crystal & space group & case & theory & remark & result \\
\hline
CrZnSn$_{2}$O$_{6}$ & R3 & - & AM05 & - & electronic DOS in a window of about ±0.2 eV centered on the Fermi energy 0.251 states/eV per atom; spin polarization ratio near the Fermi energy 21.30 %; highest spin magnetic moment among all atomic sites 2.990 μ_B \\
K2SeI4 & I4/mmm & +1.12% shear strain between [001] and [110] & DFT-r2SCAN & without LO-TO splitting & top zone-centre optical mode 142 1/cm \\
Mo2NbIr & P42/mmc & - & DFT-PBEsol & - & bulk modulus 281 GPa \\
CaTlSeCl & R3m & same cell size and shape as CaTlSeBr & DFT-HSE06 & - & computed lowest direct band-gap energy E$_{dir}$ 3.373 eV \\